Compound; Symmetry; Theory; Average nearest-neighbor distance around Y (CN = 6) [Å]
Y4PTeSe2; P2/m, No. 10; r²SCAN; 2.933